rev-vdW-DF2 predicts that the band of the Ga-C stretch of CH3 bonded to Ga (one mode per cell) at the reacting site after the step AlMe2* → AlMe* + Me* (earlier: AlMe3 monomer dissociates at its bond to Me) on bare a-InGaZnO₄ (amorphous InGaZnO₄) surface (1.2 nm² cell) (remark: one small patch, and a learned potential made the glass; the product may have lower forms) has an avg. bond length (stretching bonds) of 1.945 Å.
r2SCAN on HSE06 geometries predicts that a defect pair of a zirconium dopant on a hafnium site and a strontium dopant on a hafnium site in monoclinic HfO₂ (charge -1, spin 1/2, about C1 symmetry, nucleus: O with 2 Hf at 2.03 to 2.10 Å, 1 O at 2.09 Å and 1 Sr at 2.37 Å, with the most spin) has an e²qQ/h for ¹⁷O of -8.48 MHz and a ∫(ρ↑ − ρ↓) dV over the atom's Voronoi cell of 0.534 electrons.
rev-vdW-DF2//r2SCAN+rVV10 predicts that SiF₂ on clean monoclinic ZrO₂(1̄11) (coverage 0.75 per nm², intact) (remark: not checked against measurements; electrons probably enter the slab's conduction band, so it's sensitive to the cell and method; a bond of the surface opens) has an E_ads (negative for stable adsorption) of -1.03 eV.
r2SCAN+rVV10 predicts that a bilayer of PtSSe (Se-Pt-S from the bottom) on PtSSe (S-Pt-Se from the bottom) in AbC AcB stacking (sites lettered from the bottom, anions in capitals) (remark: not checked against measurements) has a calculated band-gap energy of 1.29 eV.
r2SCAN+rVV10 predicts that a bilayer of H-MoSTe (S-Mo-Te from the bottom) on H-MoSTe (Te-Mo-S from the bottom) in AbA AcA stacking (sites lettered from the bottom, anions in capitals) (remark: not checked against measurements) has a relative stacking energy (AbA BaB set to zero) of 74.62 meV per unit cell and an interlayer distance between facing atomic planes of 3.640 Å.
ωB97M-V/SMD//B3LYP-D4 gives the aqueous SiF₃-OSi(OH)₃ + H₂O₂ reaction (Si–O cleaved, etchant O–O bond preserved, SiO₂ cluster model) (3 further explicit waters, etchant at 1 mol/L, associative path) (remark: this method missed its lab check) a gas-phase electronic contribution to the activation free energy at 25 °C of -12.4 kJ mol⁻¹, a continuum solvation contribution to ΔG‡ at 25 °C of -1.8 kJ mol⁻¹, a contribution of the zero-point energy change to the free energy of activation at 25 °C of 6.1 kJ mol⁻¹, a finite-temperature enthalpy correction to the Gibbs free energy barrier (without ZPVE) at 25 °C of -7.3 kJ mol⁻¹ and a contribution of the entropy of activation to ΔG‡ at 25 °C (−TΔS‡) of 71.5 kJ mol⁻¹.
r²SCAN gives the recoil ejection of Al from the surface of AlN(101̄0) terminated by one OH per surface Al atom and one H per surface N atom (kick along the outward normal to the Al atom, which has 4 Al-N bonds to the surface and lies 3.09 Å below the highest atom, 0.93 nm² cell at 0 K) (remark: not checked against measurements) an unrelaxed removal energy of neutral Al (all atoms fixed) of 13.92 eV.
r2SCAN+rVV10 gives cation-deficient rocksalt Zn₀.₆₇Mg₀.₃₃O with 4.17% Ga and 2.08% compensating vacancies on the cation sublattice (stress-free, one quasi-random Zn29Mg16Ga2O48 cell) (remark: this method missed its lab check) an E − Ewz of -10.6 meV per formula unit.
LDA predicts that a bilayer of H-MoSeTe (Se-Mo-Te from the bottom) on H-MoSeTe (Te-Mo-Se from the bottom) in AbA BaB stacking (sites lettered from the bottom, anions in capitals) (remark: not checked against measurements) has an interlayer distance between facing atomic planes of 3.012 Å, a frequency of the shearing vibration between rigid layers of 17.3 cm⁻¹ and a LB mode frequency (rigid-layer approximation) of 31.1 cm⁻¹.
r2SCAN on r2SCAN+rVV10 geometries gives a Si atom (in C3H9Si; bonded to 3 C, and to O of the surface) of reacted SiMe3Cl (split into C3H9Si (on O) and Cl (on Al)) on hydroxylated α-Al2O3(0001), with 5.1 terminal OH and 5.1 bridging OH per nm² (coverage 0.73 per nm²) (remark: other products may be lower) a ground-state q_Bader(Si) of 2.88 e, a final-state Bader charge of Si, including the core-hole charge of 2.10 e and a core-hole-induced increase in the adsorbate's Bader electron count (overestimates CT) of 0.21.
PBEsol on HSE06 geometries predicts that Hf on Y's site next to Zr on Y's site in cubic Y2O3 (Ia-3) (charge +1, spin 1/2, on the Y site with 6 O at a mean 2.28 Å and the Y site with 6 O at a mean 2.28 Å, about C1 symmetry, nucleus: Y with 6 O at 2.24 to 2.36 Å, 3.83 Å from the atom with the most spin) has a ∫(ρ↑ − ρ↓) dV over the atom's Voronoi cell of 0.083 electrons.
ωB97M-V//r2SCAN+rVV10 predicts that the reaction O-H* + AlMe2(OiPr) → O-AlMe(OiPr)* + CH4 (first ligand exchange) on Ge(100)-(2×1), with one OH and one H on each dimer, and every OH on the same side of the row (1.28 nm² cell) (remark: not checked against measurements) has a binding energy before reaction (negative if bound) of -1.97 eV, an energy change on going from the separated reactants to the separated products of -2.05 eV, a reaction energy at the most stable site found, from separated reactants to separated products of -2.69 eV, a reaction energy to the adsorbed product state, referenced to the separated reactants, before desorption of -2.26 eV and a product desorption energy of 0.21 eV.